Within HSE06, a N-vacancy complex (VGe–NGe) in germanium (at the measured lattice, charge 0, spin 1/2, about Cs symmetry, nucleus: Ge with 3 Ge at 2.45 to 2.47 Å, with the most spin) (remark: probably depends on the cell's size; sensitive to the k-mesh) is found to have an atomic spin population (Voronoi partitioning) of 0.357 electrons, a s-projected spin magnetization within the atom's PAW sphere of 0.049 electrons, a net p-electron spin within the atom's projector augmented-wave sphere of 0.158 electrons and a d-orbital spin population in the atom's PAW sphere of -0.001 electrons.
Within PBEsol on HSE06 geometries, C on O's site next to Si on Hf's site in monoclinic HfO2 in P21/c (charge -1, spin 1/2, on the O site with 4 Hf at a mean 2.20 Å, about C1 symmetry, nucleus: Hf with 6 O at 2.03 to 2.26 Å and 1 C at 2.38 Å, 2.38 Å from the atom with the most spin) (remark: this charge is never the stable one) is found to have an atomic spin population (Voronoi partitioning) of 0.054 electrons.
Within DD-PBE0 on HSE06 geometries, a vacancy–N defect pair (VO–NO) in hexagonal lanthanum(III) oxide in #164 (charge 0, spin 1/2, on the O site with 6 La at a mean 2.73 Å and the O site with 4 La at a mean 2.39 Å, about Cs symmetry, nucleus: La with 6 O at 2.30 to 2.74 Å, 5.66 Å from the atom with the most spin) is found to have an atomic spin population (Voronoi partitioning) of 0.109 electrons.
Within r²SCAN on HSE06 geometries, Si on C's site next to Ti on Si's site in 4H-SiC in P63mc (4H polytype, charge +1, spin 1/2, on the quasi-cubic site of C and the quasi-cubic site of Si, about C3v symmetry, nucleus: C with 4 Si at 1.97 to 2.00 Å and 1 Ti at 2.16 Å, 4.66 Å from the atom with the most spin) is found to have an atomic spin population (Voronoi partitioning) of 0.025 electrons.
A Ge–Ga defect pair (GeZr–GaZr) in monoclinic zirconium oxide (charge 0, spin 1/2, about C1 symmetry, nucleus: Zr with 7 O at 2.02 to 2.37 Å, 2.37 Å from the atom with the most spin) was studied in DD-PBE0 on HSE06 geometries (remark: a lower, rearranged state exists), where its atomic spin population (Voronoi partitioning) equals 0.002 electrons.
An Ag-for-Si substitution (AgSi) in β-silicon nitride (charge +1, spin 2, about Cs symmetry, nucleus: Si with 4 N at 1.71 to 1.74 Å, 4.14 Å from the atom with the most spin, mean of 2 alike) was studied in DD-PBE0 on HSE06 geometries (remark: the ground state is unsure), where its atomic spin population (Voronoi partitioning) equals 0.003 electrons.
A C–B defect pair (C_i–B_C) in cubic diamond (carbon) (charge 0, spin 1/2, about Cs symmetry, nucleus: C with 3 C at 1.53 to 1.55 Å and 1 B at 1.57 Å, 2.29 Å from the atom with the most spin, mean of 2 alike) was studied in r²SCAN on HSE06 geometries, where its atomic spin population (Voronoi partitioning) equals 0.033 electrons.
A Mn–Au defect pair (Mn_i–Au_Si) in silicon (charge 0, spin 2, about Cs symmetry, nucleus: Si with 3 Si at 2.33 to 2.38 Å, 1 Au at 2.44 Å and 1 Mn at 2.77 Å, 2.77 Å from the atom with the most spin) was studied in HSE06 (remark: sensitive to the k-mesh), where its atomic spin population (Voronoi partitioning) equals 0.049 electrons, its s-projected spin magnetization within the atom's PAW sphere equals 0.005 electrons and its net p-electron spin within the atom's projector augmented-wave sphere equals 0.018 electrons.
A Ga–C defect pair (GaHf–CO) in HZO in #7 (polar orthorhombic phase, Hf and Zr in alternate (001) planes, charge 0, spin 1/2, on the O site with 2 Hf and 1 Zr at a mean 2.11 Å, about C1 symmetry, nucleus: Hf with 7 O at 2.09 to 2.29 Å, 3.06 Å from the atom with the most spin) was studied in DD-PBE0 on HSE06 geometries (remark: this charge is never the stable one), where its atomic spin population (Voronoi partitioning) equals 0.008 electrons.
Within r²SCAN on HSE06 geometries, C on N's site next to Mg on Al's site in wurtzite AlN in P63mc (charge 0, spin 1, about Cs symmetry, nucleus: C with 3 Al at 1.95 to 2.03 Å and 1 Mg at 2.24 Å, part of the defect and with the most spin) (remark: the ground state is unsure) is found to have an atomic spin population (Voronoi partitioning) of 1.266 electrons.
Within HSE06, Mn on Si's site in zinc-blende SiGe in F-43m (an ordered alloy, charge -2, spin 5/2, about Td symmetry, nucleus: Ge with 3 Si at 2.37 Å and 1 Mn at 2.46 Å, 2.46 Å from the atom with the most spin, mean of 4 alike) is found to have an atomic spin population (Voronoi partitioning) of 0.009 electrons, a s-projected spin magnetization within the atom's PAW sphere of -0.009 electrons, a net p-electron spin within the atom's projector augmented-wave sphere of -0.025 electrons and a d-orbital spin population in the atom's PAW sphere of 0.010 electrons.